| Compound | Symmetry | Case | Method | Remark | Result |
|---|---|---|---|---|---|
| (100) Cu₃Ge surface | I4/mmm, #139 | 3.7 Å thick | HISS | - | calculated band gap 0.00 eV |
| (110) HfTi₂AlN surface | Cmcm, #63 | 11.9 Å thick | PBEsol | - | density of states within about 0.2 eV of the Fermi level 0.831 states/eV per atom |
| Ta₂Nb₂N₅ | Cm, #8 | - | r2SCAN | - | density 10.13 g/cm³; mean distance to the nearest neighbour 2.108 Å; lattice constant a 9.713 Å; lattice constant b 4.277 Å; lattice constant c 6.869 Å; β of the conventional cell 134.8 ° |
| (110) Ti₂WNi surface | P4/mmm, #123 | 6.6 Å thick | r2SCAN | - | surface energy 2.50 J/m² |
| Na₂GaI₃ | C2/m, #12 | Se_I center (site 1 of 2), on 1 of 15 sublattice sites | PBEsol | - | net spin moment of the cell 1 μB; largest spin moment on one atom 0.160 μB |
| W₃VS₅Se₃ | Pm, #6 | Va_W⁰ center (site 3 of 3), 24-atom supercell | r2SCAN+rVV10 | - | density of states within about 0.4 eV of the Fermi level 0.366 states/eV per atom |
| Ti₄Ta₄W₃ | C2/m, #12 | - | r2SCAN | - | volume 16.9 Å³ per atom |
| Ti₃NiGe₂Si₂ | Pm, #6 | Mo_Ti center (6-fold site), on 1 of 12 sublattice sites | r2SCAN-L | doubtful: it includes the strain energy of another functional's geometry | substitution energy 0.74 eV |
| Mg3Y3AgCuZn | P-6 | neutral Cu-on-Mg antisite, 27-atom cell, from the pure elements | PET-OMat-S (machine-learned potential) | - | formation energy 0.31 eV |
| Ti4Ag3AuZn8 | I4/mmm | - | SOGGA | doubtful: it includes the strain energy of another functional's geometry | energy of mixing from TiAuZn2 and TiAgZn2 in the P4/mmm structure 8.559 meV/atom |
| ZrTi₆Sb₆ | P6/mmm, #191 | - | PET-MAD-S 1.6 (machine-learned potential) | - | shear modulus (Hill average) 63.02 GPa; Young's modulus (Hill average) 155.4 GPa; elastic constant C11 185.5 GPa; elastic constant C12 69.89 GPa; elastic constant C13 38.07 GPa; elastic constant C33 211.4 GPa |
| PbS | P2₁/m, #11 | Sn_Pb center (6-fold site), on 1 of 16 sublattice sites | WC | doubtful: it includes the strain energy of another functional's geometry | substitution energy 0.16 eV |
| Hf₄Ru₇Si₆ | Im-3m, #229 | V_Ru⁰ center (6-fold site), supercell size: 34 atoms, reference: pure elements | PBEsol | - | formation energy 4.30 eV |
| (101) WMo₄Si₃ surface | I4/mcm, #140 | 6.6 Å thick | r2SCAN+SOC | - | calculated band gap 0.00 eV |
| Pt₂CuAl | P4/mmm, #123 | Ge_Cu center, on 1 of 8 sublattice sites | r2SCAN | - | density of states within about 0.4 eV of the Fermi level 0.223 states/eV per atom |
| (100) La₂NBi surface | P4/nmm, #129 | 11.9 Å thick | BEEF-vdW | - | work function 3.10 eV |